Calculated properties

- SnSiO4 (P2), +1% biaxial strain in the (001) plane: HSE06@PBE calculated E_gap 4.44 eV
- Y2MnFePb2 (P-4m2): RPBE DOS(EF) 0.855 states/eV per atom, DOS spin polarization near EF -61.03 %, largest atomic spin magnetic moment 3.794 Bohr magnetons
- YLuP4C4 (P4/m): r²SCAN electronic DOS in a window of about ±0.2 eV centered on the Fermi energy 0.401 states/eV per atom
- Zr4TiN5 (C2/m): rVV10 calculated E_gap 0.00 eV